Simulation summary

PBEsol gives MnBi2FeO6 (R-3) a mean atomic volume of 11.6 Å^3/atom.